First-principles data

According to r2SCAN on HSE06 geometries, La on Hf's site in monoclinic HfO2 in P21/c (charge +2, spin 3/2, about C1 symmetry, nucleus: Hf with 7 O at 2.00 to 2.31 Å, 7.45 Å from the atom with the most spin) (remark: a lower, rearranged state exists; the isotropic part lacks core polarization) has a ¹⁷⁷Hf isotropic hyperfine parameter a_iso of -6.69 MHz and an axial part (A∥ − A_iso)/2 of the ¹⁷⁷Hf hyperfine tensor of 0.41 MHz.